{"formula": "amorphous phase of InGaZnO4 (270 K/ps quench)", "case": "Zn atom (bonded to 4 O at 1.89 to 2.11 Å), quenched structure 7, no defects", "xc": "r2SCAN with semicore states", "remark": "such values missed their lab check; a learned potential made the glass; the sign means little, as η is near 1", "C_Q (e²qQ/h) of ⁶⁷Zn [MHz]": -27.1}
{"formula": "non-crystalline In–Ga–Zn oxide with [In]:[Ga]:[Zn] = 5:1:3", "case": "Zn atom (bonded to 4 O at 1.91 to 2.07 Å), quenched structure 1, no defects", "xc": "r2SCAN with semicore states", "remark": "such values missed their lab check; a learned potential made the glass", "C_Q (e²qQ/h) of ⁶⁷Zn [MHz]": -23.4}
{"formula": "non-crystalline In–Ga–Zn oxide with [In]:[Ga]:[Zn] = 1:1:4", "case": "Zn atom (bonded to 4 O; 3.49 Å from the defect) at an O vacancy holding one H (charge -1; as H on metal; the missing O was bonded to 1 In and 3 Zn; nearest metals Ga at 1.5 Å, In at 1.8 Å, Zn at 2.5 Å, Zn at 2.6 Å and Zn at 3.3 Å)", "xc": "r2SCAN meta-GGA", "remark": "such values missed their lab check; a learned potential made the glass; metals trap two of the electrons, and in HSE06 such forms are almost never as stable as charge +1", "C_Q (e²qQ/h) of ⁶⁷Zn [MHz]": 13.8, "EFG asymmetry parameter η": 0.40}
{"formula": "amorphous In-Ga-Zn oxide (In:Ga:Zn = 1:1:2)", "case": "Zn atom (bonded to 4 O at 1.93 to 2.04 Å) (the lower in coupling of 2 such), defect-free, quenched sample 4", "xc": "LAK on r2SCAN geometries", "remark": "such values missed their lab check; a learned potential made the glass", "C_Q (e²qQ/h) of ⁶⁷Zn [MHz]": -15.0}
{"formula": "non-crystalline In–Ga–Zn oxide with [In]:[Ga]:[Zn] = 1:3:6", "case": "Zn atom (bonded to 4 O; 3.07 Å from the defect) at an O vacancy holding one H (charge -1; as H on metal; the missing O was bonded to 2 In, 1 Ga and 1 Zn; nearest metals In at 2.0 Å, Zn at 2.0 Å, Ga at 2.5 Å, In at 2.6 Å and Zn at 3.1 Å)", "xc": "HSE06 on r2SCAN geometries", "remark": "such values missed their lab check; a learned potential made the glass; the structure isn't a minimum in HSE06; metals trap two of the electrons, and in HSE06 such forms are almost never as stable as charge +1; includes a lasting rearrangement of the glass", "C_Q (e²qQ/h) of ⁶⁷Zn [MHz]": -17.1}
{"formula": "gallium zinc oxide (amorphous, 1 Ga per 1 Zn)", "case": "Zn atom (bonded to 4 O and 1 H; to 4 O without the defect; 1.91 Å from the defect) at an O vacancy holding one H (charge -1; as H on metal; the missing O was bonded to 2 Ga and 1 Zn; nearest metals Ga at 1.9 Å, Zn at 1.9 Å, Ga at 2.4 Å, Zn at 3.2 Å and Ga at 3.3 Å)", "xc": "LAK on r2SCAN geometries", "remark": "such values missed their lab check; a learned potential made the glass; metals trap two of the electrons, and in HSE06 such forms are almost never as stable as charge +1", "C_Q (e²qQ/h) of ⁶⁷Zn [MHz]": -23.8}
{"formula": "non-crystalline In–Ga–Zn oxide with [In]:[Ga]:[Zn] = 1:2:1", "case": "Zn atom (bonded to 4 O; 3.77 Å from the defect) at an O vacancy (charge 0; the missing O was bonded to 1 In, 1 Ga and 1 Zn; nearest metals Ga at 1.6 Å, Zn at 1.8 Å, In at 2.0 Å, Zn at 3.4 Å and Ga at 3.5 Å)", "xc": "LAK on r2SCAN geometries", "remark": "such values missed their lab check; a learned potential made the glass", "C_Q (e²qQ/h) of ⁶⁷Zn [MHz]": 19.9}
{"formula": "amorphous In-Zn oxide (In:Zn = 1:3)", "case": "Zn atom (bonded to 4 O; 3.15 Å from the defect) at interstitial H (charge -1; as H on metal; nearest metals Zn at 1.7 Å, Zn at 1.7 Å, Zn at 2.6 Å, In at 3.0 Å and Zn at 3.1 Å)", "xc": "LAK on r2SCAN geometries", "remark": "such values missed their lab check; a learned potential made the glass; usually not the lowest form at this charge; includes a lasting rearrangement of the glass", "C_Q (e²qQ/h) of ⁶⁷Zn [MHz]": -15.0}
{"formula": "amorphous In-Ga-Zn oxide (In:Ga:Zn = 2:1:2)", "case": "Zn atom (bonded to 4 O at 1.94 to 2.06 Å), defect-free, quenched sample 3", "xc": "LAK on r2SCAN geometries", "remark": "such values missed their lab check; a learned potential made the glass", "C_Q (e²qQ/h) of ⁶⁷Zn [MHz]": 21.3}
{"formula": "indium zinc oxide (amorphous, 1 In per 1 Zn)", "case": "Zn atom (neighbours O at 1.84, 1.87 and 1.91 Å; nearest metal Zn at 3.02 Å; 3.52 Å from the defect) at interstitial H (charge +1; as a hydroxyl; nearest metals Zn at 2.3 Å, Zn at 2.5 Å, In at 2.6 Å, Zn at 2.9 Å and In at 2.9 Å)", "xc": "r2SCAN meta-GGA", "remark": "such values missed their lab check; a learned potential made the glass", "C_Q (e²qQ/h) of ⁶⁷Zn [MHz]": 51.9, "EFG asymmetry parameter η": 0.41}
{"formula": "non-crystalline In–Ga–Zn oxide with [In]:[Ga]:[Zn] = 1:3:2", "case": "Zn atom (bonded to 4 O at 1.92 to 2.16 Å), quenched structure 5, no defects", "xc": "LAK on r2SCAN geometries", "remark": "such values missed their lab check; a learned potential made the glass", "C_Q (e²qQ/h) of ⁶⁷Zn [MHz]": 24.6}
{"formula": "amorphous In-Ga-Zn oxide (In:Ga:Zn = 3:1:2)", "case": "Zn atom (bonded to 4 O; 3.55 Å from the defect) at interstitial H (charge +1; as a hydroxyl; nearest metals In at 2.6 Å, In at 2.7 Å, In at 2.8 Å, Ga at 2.8 Å and In at 2.9 Å)", "xc": "r2SCAN meta-GGA", "remark": "such values missed their lab check; a learned potential made the glass; the sign means little, as η is near 1", "C_Q (e²qQ/h) of ⁶⁷Zn [MHz]": 22.3, "EFG asymmetry parameter η": 0.91}